{"formula": "amorphous In2O3", "case": "O atom (bonded to 4 In; 3.73 Å from the defect) at an O vacancy holding one H (charge -1; as H on metal; the missing O was bonded to 3 In; nearest metals In at 1.7 Å, In at 1.9 Å, In at 2.2 Å, In at 3.3 Å and In at 3.7 Å)", "xc": "HSE06 on r2SCAN geometries", "remark": "such values missed their lab check; a learned potential made the glass; the structure isn't a minimum in HSE06; it may ionize in a larger cell; metals trap two of the electrons, and in HSE06 such forms are almost never as stable as charge +1", "electric quadrupole coupling constant C_Q of the O-17 nucleus [MHz]": -1.48}
{"formula": "glassy InGaZnO₄", "case": "In atom (bonded to 6 O; 3.83 Å from the defect) at an O vacancy with one H 2.3 Å away (charge +1; as H on metal; the missing O was bonded to 1 In, 1 Ga and 2 Zn; the metals nearest to the vacant site are Ga at 2.0 Å, Zn at 2.2 Å, Zn at 2.4 Å, In at 3.0 Å and Ga at 3.1 Å)", "xc": "DFT-r2SCAN", "remark": "not checked against measurements; a learned potential made the glass; without the cell's charged background, about 0.2 eV higher per unit of positive charge; with the core hole its sign may differ", "initial-state indium 1s core-electron binding energy minus its mean value in the film without defects [eV]": -0.21, "initial-state In 1s core-level binding energy shift relative to the same atom in the defect-free structure [eV]": 0.26}
{"formula": "monoclinic HfO₂", "case": "substitutional barium impurity at the hafnium site neighboring a substitutional sulfur impurity at the oxygen site (Ba_Hf–S_O), charge +4, at a 3-fold site of O, C1 symmetry, local vibrational mode: the highest of 3, mainly a stretch of O-S", "xc": "HSE06 at r2SCAN's lattice", "remark": "its lab check passed, but had no case like this", "harmonic wavenumber ν̃ [cm⁻¹]": 985}
{"formula": "amorphous InGaZnO_x (In/Ga/Zn molar ratio 1/4/1)", "case": "Ga atom (with a share of the trapped electrons; neighbours O at 1.92, 2.01, 2.04 and 2.11 Å; nearest metal Zn at 2.73 Å; 1.56 Å from the defect) at an O vacancy (charge 0; the missing O was bonded to 2 Ga and 1 Zn; nearest metals Ga at 1.6 Å, Zn at 1.7 Å, Ga at 2.2 Å, Ga at 2.6 Å and In at 3.3 Å)", "xc": "r2SCAN ΔSCF", "remark": "not checked against measurements; a learned potential made the glass", "core-electron binding energy shift ΔCEBE of Ga 2p from the Ga mean in the defect-free film [eV]": -0.75}
{"formula": "InSb (F-43m) with Mg on 3.12% of the In sites (4.5×10²⁰ cm⁻³)", "case": "periodic array of neutral dopants, at the undoped r2SCAN+rVV10 lattice, no spin-orbit coupling", "xc": "LAK on r2SCAN geometries", "remark": "not checked against measurements", "number of free holes per dopant atom": 1}
{"formula": "third transition state in the aqueous cleavage of the Si-Ge bond of SiH2-Ge on an edge of a ten-atom cage cut from silicon and capped with H, as on a (100) face, with Si elsewhere (a cluster model of SiGe) by HF2⁻", "case": "3 further explicit waters, etchant at 1 mol/L, associative path; at this point: H transfer", "xc": "B3LYP-D4/C-PCM", "interatomic distance r(Si-Ge) for the bond to the departing group [angstrom]": 3.636, "magnitude of the unstable-mode frequency [cm⁻¹]": 1206}
{"formula": "aqueous conversion of [Sb(H3SiO4)2(OH)(H2O)] (seesaw, singlet, ligand bound by 2 O, protonated at O ×6) to [Sb(H3SiO4)2(OH)(H2O)2] (square pyramidal, singlet, ligand bound by 2 O, protonated at O ×6)", "case": "balanced by liquid water; ligand, in any protonation state: silicate", "xc": "r2SCAN-D4/SMD//B3LYP-D4 with no outer waters", "remark": "not checked against measurements", "standard Gibbs energy change at 25 °C [kJ mol⁻¹]": 14.3}
{"formula": "perovskite SrTiO₃/SrZrO₃ (110) superlattice", "case": "repeating sequence of 3 then 1 cation planes, unstressed cell", "xc": "HSE06 on r2SCAN+rVV10 geometries", "remark": "not checked against measurements", "ΔE_f w.r.t. 0.75 SrTiO₃ + 0.25 SrZrO₃ (both perovskite) [meV per formula unit]": 74.0}
{"formula": "a-SiO_x with x = 1.75 (simulation cell: Si₄₀O₇₀)", "case": "reaction Si-Si + NH3 → Si-NH2 + H-Si of one molecule with one Si-Si bond, lowest among the bonds of this kind examined", "xc": "r2SCAN+rVV10", "remark": "this method missed its lab check on reaction energies; the glass is a bond-switching model", "reaction energy ΔE referenced to the isolated molecule and the bare glass, negative if favorable [eV]": -0.93}
{"formula": "Pd₂Si", "sg": "No. 189", "case": "substitutional nickel impurity at the palladium site (Ni_Pd), most stable of the symmetry-inequivalent sites", "xc": "PBEsol on r2SCAN geometries", "remark": "not checked against measurements", "Ni impurity formation energy, referenced to bulk Ni and bulk Pd [eV]": 0.31}
{"formula": "bare, unpassivated (11̄02) surface of the α polymorph of Al₂O₃", "case": "F atom (bonded to Al of the surface; accepting an H bond from O) of reacted HF (split into F (on Al) and H (on O)), adsorbed at an areal density of 0.82/nm²", "xc": "r2SCAN ΔSCF on r2SCAN+rVV10 geometries", "remark": "its lab check passed, but had no case like this; other products may be lower", "F 1s core-level binding energy (CLBE, from the surface's pre-adsorption vacuum level, aligned to one measured peak) [eV]": 689.71}
{"formula": "amorphous indium-gallium oxide (1:5 In:Ga)", "case": "O atom (neighbours Ga at 1.88 Å (which has 3 O), Ga at 1.92 Å (5 O), Ga at 1.93 Å (5 O); 2.91 Å from the defect) at an O vacancy with one H 2.8 Å away (charge -1; as H on metal; the missing O was bonded to 3 Ga; the metals nearest to the vacant site are Ga at 1.5 Å, Ga at 1.7 Å, Ga at 2.2 Å, Ga at 3.2 Å and Ga at 3.3 Å)", "xc": "LAK ΔSCF on r2SCAN geometries", "remark": "not checked against measurements; a learned potential made the glass; metals trap two of the electrons, and in HSE06 such forms are almost never as stable as charge +1; without the cell's charged background, about 0.2 eV higher per unit of positive charge", "core-electron binding energy shift ΔCEBE of O 1s from the O mean in the defect-free film [eV]": -0.68}